Relaxed structures from a DFT study of H on Te's site in BiSbTe3 (P2/m)

They can include metastable forms and reference structures, such as a clean host or a free molecule. Learned potentials proposed many of the starting structures, and made any amorphous part.

A periodic cell (Bi20HSb20Te59, charge -1), relaxed in r2SCAN+rVV10 with forces of up to 0.13 eV/Å left:
100
Lattice="10.0357 4.3389 -10.3972 -2.5098 13.0166 10.3928 12.5419 4.3389 10.384" pbc="T T T"
H 10.076 6.506 -7.188
Te 7.555 4.314 -6.667
Te 9.991 4.392 -3.69
Te 6.33 6.549 -3.749
Te 13.848 6.521 -3.742
Te 9.962 8.642 -3.719
Bi 5.057 4.367 -2.075
Bi 12.547 8.723 -2.06
Sb 8.784 6.522 -1.994
Sb 16.295 6.513 -1.995
Sb 8.736 10.844 -2.035
Te 0.027 0.027 0.031
Te 3.832 2.155 -0.048
Te 7.535 4.334 -0.011
Te 3.748 6.447 0.01
Te 11.278 6.519 0.008
Te 7.519 8.683 0.01
Te 15.017 8.678 -0.006
Te 11.254 10.87 0.006
Te 7.526 13.015 0.004
Sb 13.786 15.186 1.947
Bi 10.043 4.347 2.013
Sb 6.271 6.494 1.97
Sb 13.805 6.505 1.985
Bi 10.001 8.696 2.038
Bi 17.531 8.678 2
Sb 6.281 10.846 2.001
Sb 13.78 10.851 1.974
Bi 17.523 13.001 1.996
Bi 10.014 13.122 2.04
Sb 6.334 15.225 2.007
Bi 2.561 3.927 2.131
Bi 2.482 8.561 2.058
Sb 21.24 10.839 2.099
Bi 10.081 17.797 2.155
Te 5.098 4.289 3.676
Te 1.191 6.334 3.745
Te 8.695 6.496 3.742
Te 16.236 6.503 3.742
Te 5.072 8.635 3.683
Te 12.597 8.673 3.679
Te 16.213 10.841 3.733
Te 8.71 10.881 3.742
Te 5.098 13.011 3.686
Te 12.604 13.031 3.672
Te 20.08 13.015 3.717
Te 16.22 15.171 3.715
Te 8.737 15.338 3.73
Te 12.634 17.379 3.662
Te 3.752 6.538 6.618
Te 11.36 6.499 6.647
Te 3.822 10.823 6.62
Te 3.852 15.194 6.615
Te 7.464 4.331 6.719
Te -0.1 8.691 6.707
Te 7.456 8.684 6.693
Te 14.986 8.692 6.696
Te 11.361 10.837 6.654
Te 7.468 13.028 6.688
Te 14.966 13.016 6.73
Te 11.355 15.199 6.651
Te 18.838 15.167 6.658
Te 14.973 17.353 6.717
Bi 2.547 12.976 8.31
Bi 10.057 4.338 8.413
Sb 6.235 6.512 8.377
Sb 13.78 6.499 8.392
Bi 2.448 8.711 8.408
Bi 10.056 8.651 8.391
Sb 6.274 10.838 8.382
Sb 13.775 10.805 8.44
Sb -1.27 10.866 8.423
Bi 10.047 13.006 8.356
Bi 17.504 12.968 8.444
Sb 6.269 15.185 8.38
Sb 13.78 15.17 8.408
Bi 17.56 17.334 8.37
Bi 10.051 17.37 8.38
Te 8.633 6.502 10.288
Te 12.554 8.634 10.399
Te 4.991 8.683 10.377
Te 8.769 10.833 10.37
Te 1.233 10.905 10.387
Te 5.029 13.018 10.363
Te 12.532 12.99 10.4
Te 8.779 15.18 10.389
Te 16.281 15.156 10.415
Te 12.538 17.352 10.411
Te 16.292 19.517 10.397
Sb 11.344 10.789 12.396
Bi 7.537 12.994 12.409
Sb 3.853 15.188 12.379
Sb 11.303 15.16 12.389
Bi 15.044 17.334 12.435
Te 10.104 12.974 14.072
Te 13.731 15.134 14.133
Te 6.233 15.166 14.137
Te 10.099 17.332 14.077
Te 8.832 15.182 17.055
Te 12.477 17.361 17.081

A periodic cell (Bi10HSb10Te29, charge -1), relaxed in r2SCAN+rVV10 with forces of up to 0.22 eV/Å left:
50
Lattice="-7.5259 8.6777 0.0044 5.0161 4.3389 10.3884 2.5098 8.6777 -10.3928" pbc="T T T"
Sb 1.655 10.523 -8.353
Bi -2.432 12.993 -8.341
Te 0.152 8.595 -6.728
Te 0.131 12.965 -6.702
Te -3.836 15.147 -6.64
Te 2.418 12.992 -3.766
Te -1.214 6.491 -3.722
Te 2.452 8.68 -3.704
Te -1.215 10.804 -3.746
Te -5.127 12.996 -3.675
Te -1.233 15.13 -3.748
Bi 4.953 12.949 -2.148
Sb 1.211 6.42 -2.002
Bi -2.544 8.661 -1.978
Sb -6.326 10.833 -1.986
Sb 1.252 10.751 -2.036
Bi -2.507 12.981 -2.01
Bi -2.495 17.248 -2.006
Sb 1.295 15.149 -1.924
Te 0.043 4.316 -0.037
Te -3.786 6.521 0.034
Te 0.009 8.675 -0.012
Te -3.81 10.826 0.033
Te 3.761 10.816 0.001
Te 0.009 13.006 -0.006
Te 3.763 15.137 -0.042
Te -3.724 15.177 -0.025
Te 0.057 17.332 -0.042
Te -0.048 21.616 -0.029
Sb -1.209 15.157 1.915
Bi 2.471 8.633 2.015
Sb 6.243 10.713 2.032
Sb -1.296 10.763 1.971
Bi 2.524 12.983 2.008
Sb -1.334 6.465 2.05
Bi -5.413 8.813 2.094
Bi 2.512 4.267 2.395
Te -2.543 8.655 3.634
Te 5.082 8.599 3.691
Te 1.2 10.81 3.719
Te -2.325 13.018 3.713
Te 1.242 15.163 3.729
H 2.091 3.075 3.788
Te 1.181 6.526 3.861
Te -3.715 10.815 6.591
Te 3.771 6.51 6.654
Te -0.052 8.662 6.699
Te -0.061 13.029 6.675
Sb -1.265 10.766 8.244
Bi 2.535 8.704 8.493

A periodic cell (Bi10HSb10Te29, charge +1), relaxed in HSE06:
50
Lattice="-7.5259 8.6777 0.0044 5.0161 4.3389 10.3884 2.5098 8.6777 -10.3928" pbc="T T T"
Sb 1.314 10.866 -8.383
Bi -2.476 12.999 -8.303
H 2.803 10.818 -7.459
Te 0.149 8.687 -6.731
Te 0.141 13.013 -6.695
Te -3.771 15.192 -6.672
Te -1.174 6.516 -3.771
Te -1.236 15.191 -3.795
Te 2.447 8.718 -3.662
Te -1.17 10.849 -3.749
Te 2.453 13.01 -3.684
Te -5.112 13.005 -3.646
Bi -2.435 13.015 -2.082
Bi -2.419 17.368 -2.109
Sb 1.219 6.473 -2.018
Bi -2.439 8.701 -2.045
Sb 1.305 10.837 -1.991
Bi 5.004 13.016 -2.006
Sb 1.28 15.189 -1.963
Sb -6.254 10.855 -1.936
Te 3.658 15.221 -0.122
Te 0.007 4.35 -0.05
Te -7.514 8.683 0.024
Te 0.021 8.675 -0.001
Te -3.746 10.848 -0.032
Te 3.783 10.844 -0.004
Te 0.008 13.042 0
Te 0.004 17.311 0.026
Te -3.766 6.548 0.071
Te 3.764 6.485 0.077
Bi 2.653 4.507 1.891
Bi -4.909 8.552 1.855
Sb -1.14 6.534 2.043
Sb -1.193 10.88 1.992
Sb 6.34 10.876 2.02
Bi 2.552 13.049 1.974
Sb -1.148 15.251 2.006
Bi 2.536 8.763 2.051
Te -2.374 8.652 3.625
Te 1.275 6.528 3.738
Te 5.139 8.692 3.677
Te 1.224 10.902 3.727
Te -2.41 13.001 3.662
Te 1.246 15.178 3.756
Te 3.827 6.474 6.627
Te -0.083 8.715 6.725
Te -3.688 10.858 6.666
Te -0.106 13.014 6.741
Bi 2.588 8.612 8.249
Sb -1.249 10.869 8.387

A periodic cell (Bi10HSb10Te29, charge -1), relaxed in HSE06:
50
Lattice="-7.5259 8.6777 0.0044 5.0161 4.3389 10.3884 2.5098 8.6777 -10.3928" pbc="T T T"
Bi -2.533 13.135 -8.339
Sb 1.168 10.854 -8.136
H 2.502 10.827 -7.037
Te 0.041 8.64 -6.655
Te -3.785 15.325 -6.673
Te 0.038 13.051 -6.637
Te -1.28 15.206 -3.774
Te -1.197 6.453 -3.705
Te 2.439 8.719 -3.66
Te -1.174 10.823 -3.739
Te -5.126 12.993 -3.654
Te 2.491 12.981 -3.674
Bi -2.456 8.613 -2.056
Bi -2.441 13.044 -2.1
Sb -6.316 10.822 -1.999
Sb 1.325 10.812 -2.019
Bi 5.085 12.995 -1.964
Sb 1.328 15.192 -1.997
Bi -2.546 17.287 -1.953
Sb 1.229 6.398 -1.918
Te 3.623 15.198 -0.077
Te 0.06 4.313 -0.019
Te -3.734 6.529 0.038
Te 0.028 8.627 0.02
Te -7.462 8.682 0.049
Te -3.672 10.847 -0.038
Te 3.756 10.819 0.02
Te -0.016 13.035 0.017
Te -3.749 15.139 0.017
Te 0.01 17.361 0.014
Sb -1.165 6.5 1.987
Bi 2.533 8.575 2.048
Sb -1.131 10.86 1.984
Sb 6.355 10.888 2.022
Bi 2.468 13.025 2.01
Sb -1.217 15.198 1.96
Bi 2.611 3.954 2.087
Bi -4.891 9.131 2.099
Te -2.353 8.684 3.639
Te -2.369 12.959 3.639
Te 1.252 6.358 3.724
Te 5.135 8.663 3.668
Te 1.254 10.824 3.736
Te 1.204 15.2 3.713
Te 3.825 6.488 6.699
Te -0.07 12.997 6.747
Te -0.08 8.696 6.762
Te -3.669 10.843 6.756
Bi 2.473 8.694 8.485
Sb -1.287 10.881 8.496

A periodic cell (Bi10HSb10Te29, charge +1), relaxed in DD-RSH-CAM:
50
Lattice="-7.5259 8.6777 0.0044 5.0161 4.3389 10.3884 2.5098 8.6777 -10.3928" pbc="T T T"
Sb 1.32 10.861 -8.377
Bi -2.474 13 -8.292
H 2.818 10.813 -7.456
Te 0.155 8.686 -6.702
Te 0.152 13.008 -6.668
Te -3.762 15.2 -6.64
Te -1.18 6.519 -3.803
Te -1.178 10.848 -3.777
Te -1.233 15.193 -3.823
Te 2.446 8.723 -3.69
Te -5.113 13.008 -3.668
Te 2.45 13.013 -3.712
Bi -2.445 8.697 -2.06
Bi -2.438 13.015 -2.092
Bi -2.426 17.367 -2.117
Sb 1.219 6.48 -2.024
Sb 1.299 10.84 -1.999
Bi 5.003 13.017 -2.018
Sb 1.278 15.191 -1.974
Sb -6.259 10.854 -1.946
Te 0.007 4.351 -0.05
Te 3.663 15.225 -0.119
Te -7.513 8.682 0.023
Te 0.022 8.676 0
Te -3.742 10.849 -0.034
Te 3.787 10.84 -0.004
Te 0.011 13.041 0.001
Te 0.003 17.312 0.027
Te -3.764 6.548 0.074
Te 3.766 6.487 0.079
Bi 2.646 4.499 1.902
Bi -4.915 8.561 1.871
Sb -1.143 6.532 2.046
Sb -1.192 10.876 1.997
Sb 6.34 10.873 2.027
Bi 2.557 13.051 1.99
Sb -1.149 15.243 2.016
Bi 2.536 8.757 2.063
Te -2.379 8.652 3.648
Te 5.143 8.686 3.702
Te -2.414 12.995 3.683
Te 1.28 6.52 3.768
Te 1.232 10.903 3.756
Te 1.254 15.175 3.788
Te 3.821 6.476 6.599
Te -3.692 10.861 6.642
Te -0.087 8.719 6.701
Te -0.107 13.019 6.717
Bi 2.58 8.618 8.239
Sb -1.252 10.872 8.388

A periodic cell (Bi10HSb10Te29, charge -1), relaxed in DD-RSH-CAM:
50
Lattice="-7.5259 8.6777 0.0044 5.0161 4.3389 10.3884 2.5098 8.6777 -10.3928" pbc="T T T"
Bi -2.526 13.133 -8.331
Sb 1.179 10.85 -8.142
H 2.526 10.82 -7.032
Te 0.039 8.633 -6.633
Te 0.04 13.055 -6.619
Te -3.766 15.341 -6.641
Te -1.18 10.824 -3.766
Te -1.277 15.206 -3.795
Te -1.202 6.451 -3.734
Te 2.441 8.713 -3.674
Te -5.11 13 -3.681
Te 2.502 12.982 -3.699
Bi -2.461 8.618 -2.062
Bi -2.447 13.036 -2.098
Sb -6.308 10.829 -2
Sb 1.316 10.816 -2.023
Bi 5.073 13.001 -1.97
Sb 1.313 15.192 -2.016
Bi -2.538 17.287 -1.96
Sb 1.231 6.408 -1.935
Te 3.626 15.204 -0.069
Te 0.054 4.305 -0.012
Te -3.734 6.535 0.042
Te 0.034 8.633 0.014
Te -3.675 10.847 -0.047
Te 3.763 10.815 0.028
Te -0.009 13.034 0.01
Te -3.751 15.13 0.022
Te 0.018 17.357 0.014
Te -7.459 8.691 0.054
Sb -1.175 6.494 1.994
Sb -1.144 10.854 1.98
Sb 6.353 10.886 2.031
Bi 2.473 13.028 2.024
Sb -1.216 15.192 1.963
Bi 2.593 3.988 2.09
Bi 2.527 8.575 2.061
Bi -4.913 9.096 2.106
Te -2.365 8.682 3.655
Te 5.136 8.657 3.69
Te -2.382 12.956 3.653
Te 1.215 15.203 3.74
Te 1.258 6.349 3.761
Te 1.257 10.82 3.758
Te 3.81 6.496 6.681
Te -0.075 8.709 6.744
Te -3.676 10.841 6.745
Te -0.067 12.998 6.726
Bi 2.476 8.692 8.47
Sb -1.283 10.881 8.497
